{"formula": "dissociative electron ionisation of an isolated CH2CHO molecule giving neutral C2H3, O⁺ and 2 outgoing electrons", "case": "parent molecule: vinoxy radical", "xc": "r2SCAN-D4//ωB97X-D3(BJ)", "remark": "not checked against measurements", "0 K thermochemical threshold energy [eV]": 19.23}
{"formula": "amorphous InGaZnO4 generated with a cooling rate of 3 K/ps", "case": "O atom (bonded to 1 In, 2 Ga and 1 Zn at 1.91 to 2.13 Å), defect-free, melt-quenched sample 1", "xc": "HSE06 on r2SCAN geometries", "remark": "such values missed their lab check; a learned potential made the glass; the sign means little, as η is near 1", "C_Q(¹⁷O) [MHz]": 3.47}
{"formula": "Si dangling-bond site (backing atoms Si, Si, O) with incorporated chlorine in the vicinity of the interface of Al2O3 with (001)-oriented Si", "case": "at a depth of 0.6 Å in Si, measured from interface 2 between its lower (001) face and Al2O3", "xc": "HSE", "remark": "one site in one model; the site was built around H, so may be tight; a lower structure may be missing; not checked against measurements", "passivation energy relative to Cl2 molecules (negative if exothermic) with the Fermi level at Si midgap [eV]": -2.76, "passivation energy with HCl, releasing 1/2 H2 (negative if exothermic, Fermi level at Si midgap) [eV]": -1.78}
{"formula": "splitting of surface-bound CH3NH2 into surface-bound CH3NH and one hydrogen adatom on the silicon/titanium-terminated (131) face of C54 TiSi2 (a-axis shortest, c-axis longest)", "xc": "r2SCAN+rVV10//rev-vdW-DF2", "remark": "not checked against measurements", "energy of reaction with all species adsorbed separately [eV]": 0.16}
{"formula": "amorphous InGaZn4O7 with an amorphous Al2O3 overlayer", "case": "O atom (bonded to 1 H at 0.98 Å and 2 Zn at 1.93 to 1.97 Å; bonded to the added H; 1.2 Å into the amorphous InGaZn4O7 from the interface) at Si on Zn's site with added H (charge +1; 2.6 Å into the amorphous InGaZn4O7 from the interface) in a stack", "xc": "r2SCAN ΔSCF on HSE06 geometries", "remark": "atoms' shifts narrowly missed their lab check; one small model of the interface; includes a wider rearrangement of the stack", "core-level shift (CLS) of O 1s from its mean binding energy inside the pristine (defect-free) amorphous InGaZn4O7 [eV]": 1.30}
{"formula": "two-atom system of uncharged He and Pb in free space", "case": "lowest electronic state found, positive when Pb carries the partial positive charge", "xc": "scalar-relativistic r2SCAN", "permanent dipole moment (PDM) at R = 1.4 Å [D]": -1.52, "permanent dipole moment (PDM) at R = 1.5 Å [D]": -1.31, "permanent dipole moment (PDM) at R = 1.6 Å [D]": -1.13, "permanent dipole moment (PDM) at R = 1.8 Å [D]": -0.82, "permanent dipole moment (PDM) at R = 2 Å [D]": -0.58, "permanent dipole moment (PDM) at R = 2.2 Å [D]": -0.40}
{"formula": "gas-phase reaction PH2(CF3) → PH + CHF3", "xc": "ωB97M-V", "remark": "the program warned about an electronic state", "magnitude of the imaginary frequency at the transition state [cm-1]": 226, "dTS(P-H), breaking bond [Å]": 1.643, "dTS(P-C), breaking bond [Å]": 2.488, "forming C-H bond length in the transition state [Å]": 1.209}
{"formula": "gaseous SnFI", "case": "name: fluoroiodotin", "xc": "ωB97M-V//ωB97X-D3(BJ)", "ground-state multiplicity": 1}
{"formula": "the fifth transition state in the aqueous cleavage of the Si-O bond of Si(OH)3-OAl(OH)3⁻ (a cluster model of a silicate of Al) by HF with H3O⁺", "case": "3 further explicit waters, etchant at 1 mol/L, its parts already together, associative path; at this point: Si-O breaks", "xc": "ωB97M-V/SMD//B3LYP-D4", "Si–O(leaving group) Wiberg bond index": 0.23, "IAO-derived charge of the silicon center [e]": 1.94, "charge of the departing O atom in the intrinsic atomic orbital basis [e]": -0.93}
{"formula": "one He atom on unsupported pristine monolayer MoS2 in the 1H phase", "case": "in the physisorbed state", "xc": "HSE06-D3(BJ) on r2SCAN+rVV10 geometries", "theoretical band gap at Γ for a periodic sheet of 81 atoms [eV]": 2.17}
{"formula": "Pd2Si", "sg": "P-62m", "case": "free-standing 0.79 nm diameter [0001] nanowire, 12 atoms per repeat, as Pd8Si4", "xc": "PBEsol on rescaled r2SCAN geometries", "electronic density of states at the Fermi energy, N(EF) [states/(eV atom)]": 0.435}
{"formula": "gaseous Zr(OMe)4(NH3)", "case": "name: amminetetramethoxozirconium", "xc": "ωB97M-V//ωB97X-D3(BJ)", "energy change of the cation on relaxation from the neutral geometry [eV]": -1.16}
{"formula": "indium zinc oxide (amorphous, 2 In per 1 Zn)", "case": "O atom (bonded to 4 In; 3.74 Å from the defect) at an O vacancy (charge +2; the missing O was bonded to 3 In and 1 Zn; nearest metals Zn at 1.9 Å, In at 2.3 Å, In at 2.6 Å, In at 2.7 Å and In at 3.2 Å)", "xc": "r²SCAN", "remark": "such values missed their lab check; a learned potential made the glass; the sign means little, as η is near 1", "C_Q(¹⁷O) [MHz]": -3.12, "quadrupolar asymmetry parameter ηQ": 0.90}
{"formula": "ruthenium metal", "sg": "#194", "case": "atomic chlorine adsorbed on the (0001) surface, type-B close-packed step (triangular microfacet) of the unreconstructed (01-19) vicinal face, alternating A and B steps at a mean spacing of 10.5 Å, Cl coverage of one per 8.1 Å of step", "xc": "GGA-PBEsol", "remark": "not checked against measurements", "E_terrace − E_step (total energies at the most stable site of each kind, positive if the step is preferred) [eV]": 0.24, "step energy change Δβ per unit length (Cl moved from terrace to step) [meV/Å]": -30, "log10 enrichment factor of the preferred step site over the preferred terrace site from dilute-limit Boltzmann statistics at 25 °C": 4.1, "log10 enrichment factor of the preferred step site over the preferred terrace site from dilute-limit Boltzmann statistics at 200 °C": 2.6, "log10 enrichment factor of the preferred step site over the preferred terrace site from dilute-limit Boltzmann statistics at 400 °C": 1.8}
{"formula": "wurtzite-structure AlN containing 12.5 at.% lithium and 25 at.% hafnium relative to total cations", "case": "fully relaxed, single Al30Hf12Li6N48 SQS, single domain", "xc": "DFT-LDA", "remark": "the same calculation in r2SCAN+rVV10 missed its lab check", "piezoelectric coefficient d33 [pm/V]": 68.6, "piezoelectric coefficient d31 [pm/V]": -23.2, "piezoelectric coefficient d15 [pm/V]": -1.9, "clamped-film piezoelectric coefficient d33,f along c [pm/V]": 26.13}
{"formula": "indium gallium oxide (amorphous, 1 In per 5 Ga)", "case": "O atom (bonded to 4 Ga; 3.83 Å from the defect) at an O vacancy (charge 0; the missing O was bonded to 2 In and 2 Ga; nearest metals In at 2.0 Å, In at 2.0 Å, Ga at 2.1 Å, Ga at 2.5 Å and Ga at 3.1 Å)", "xc": "r²SCAN", "remark": "such values missed their lab check; a learned potential made the glass", "C_Q(¹⁷O) [MHz]": 2.69, "quadrupolar asymmetry parameter ηQ": 0.51}
{"formula": "(110)-oriented CuCl surface", "case": "ligand transfer Cl* + Hacac → acac* + HCl, which hands acac to a top Cu atom (originally bonded to 3 Cl), 1.60 nm^2 surface supercell", "xc": "transition-state theory on rev-vdW-DF2//r2SCAN+rVV10", "remark": "r2SCAN+rVV10 missed its lab check on barriers; a lower path may exist; the products lie above the transition state; the whole slab distorted, so it may not be the real surface", "base-10 logarithm of the forward rate constant in s⁻¹ at 150 °C, with the adsorbed state as the initial state": -1.5, "base-10 logarithm of the forward rate constant in s⁻¹ at 250 °C, with the adsorbed state as the initial state": 1.6, "base-10 logarithm of the forward rate constant in s⁻¹ at 350 °C, with the adsorbed state as the initial state": 3.6}
{"formula": "tetragonal (P42/nmc) Hf0.5Zr0.5O2 co-doped with Y on 6.25% and Sc on 6.25% of the cation sites, with compensating vacancies on 3.12% of the O sites", "case": "unstressed, disorder represented by a single Hf14Zr14Y2Sc2O62 quasirandom cell", "xc": "GGA-PBEsol", "remark": "not checked against measurements; the tetragonal cell is distorted, and is tetragonal only on average", "direction-averaged optical permittivity": 5.25}
{"formula": "substitutional P at a site 4.6 Å below the Mo(100) surface", "xc": "r2SCAN+rVV10 on rescaled rev-vdW-DF2 geometries", "remark": "the same calculation in rev-vdW-DF2 missed its lab check on pure metals", "E_subst for P replacing Mo, with μ(P) = E(PH3, gas) − (3/2)E(H2, gas) and μ(Mo) = E(solid Mo) per atom [eV]": 0.34}
{"formula": "two-atom system of uncharged As and Kr in free space", "case": "head-on approach along the lowest potential curve found, at the stated c.m. energy", "xc": "scalar-relativistic ωB97M-V", "remark": "not checked against measurements", "internuclear separation at closest approach for E = 1000 eV [Å]": 0.613, "internuclear separation at closest approach for E = 3000 eV [Å]": 0.4272}
{"formula": "gas-phase reaction SbH2(NEtMe) → SbH + HNEtMe", "xc": "transition-state theory on ωB97M(2)//PBE0-D3(BJ)", "remark": "not checked against measurements; the products need a change of spin", "log10 of the high-pressure-limit unimolecular rate constant k∞ in s⁻¹ at 200 °C": -5.3, "log10 of the high-pressure-limit unimolecular rate constant k∞ in s⁻¹ at 300 °C": -2.0, "log10 of the high-pressure-limit unimolecular rate constant k∞ in s⁻¹ at 400 °C": 0.2}
{"formula": "two-atom system of uncharged Sr and Ir in free space", "case": "lowest-lying state found, measured from the free-atom dissociation limit", "xc": "scalar-relativistic ωB97M-V", "remark": "not checked against measurements", "pair potential V(r) at r = 0.35 Å [eV]": 9906.7, "pair potential V(r) at r = 0.4 Å [eV]": 6818.7, "pair potential V(r) at r = 0.45 Å [eV]": 4795.8, "pair potential V(r) at r = 0.5 Å [eV]": 3397.1, "pair potential V(r) at r = 0.6 Å [eV]": 1804.2, "pair potential V(r) at r = 0.7 Å [eV]": 1038.6}
{"formula": "a-SiO2 slab with 4.1 surface OH per nm²", "case": "reaction [C2H3O2]* + Ru(acac)2(CO)2 → [C2H3O2]Ru(acac)2(CO)* + CO (Ru(acac)2(CO)2 = bis(acetylacetonato)dicarbonylruthenium) at a full inhibitor layer of acetic acid (bound by AcOH + OH* → C2H3O2* + H2O; 3.4 per nm²), less one molecule per cell,, simulation cell cross-section 1.45 nm²", "xc": "rev-vdW-DF2//r2SCAN+rVV10", "remark": "not checked against measurements; an unconfirmed saddle; one patch of a glass that a learned potential made; the slab has a lower form", "transition-state energy referenced to the reactants at infinite separation [eV]": 1.73, "activation barrier relative to the adsorbed state [eV]": 2.63}
{"formula": "an O vacancy in amorphous In-Zn oxide (In:Zn = 1:3)", "case": "153-atom sample no. 7", "xc": "r2SCAN + transition-state theory", "remark": "a learned potential made the glass; not checked against measurements; corrected for the glass's own relaxation", "diffusion activation energy of the defect (charge state +2, 100–400 °C) [eV]": 1.14, "log₁₀(D₀ / cm² s⁻¹) for charge state +2, 100–400 °C": -2.3}